Calculated properties

At the DFT-r2SCAN level, interstitial O near the interface of amorphous HfO2 on amorphous In2O3 (6.8 Å into the amorphous In2O3 from interface 1, bonded to 1 In + 2 O at charge +2, bonded to 4 In at charge -2) (remark: one site in one model; the glass itself may hold the carrier; the defect moves or rebonds away from this site; its depth differs with its charge; the same calculation in HSE06 missed its lab check) shows a +2/0 trap level above the valence band edge of amorphous In2O3 of 0.68 eV.